We ran vdW-DF-cx on the (110) surface plane of Ge1 Ru2 Zn1 (space group P4/mmm, #123) (4.2 Å film) and found that its electron work function is 4.82 eV. We ran r2SCAN+SOC on a (10-10) film of TiReSi (about 8 Å thick (on the ordered crystal's own axes), with W for the outermost Re) and found that its electron work function is 4.60 eV.